Al(N(CH3)2)2(iPr-amd) adsorbed on Al/Cu-terminated η2-CuAl(001) (axes b < c < a), iPr-amd: N,N'-diisopropylacetamidinate / rev-vdW-DF2 / largest C-N bond length inside the adsorbate 1.49 angstrom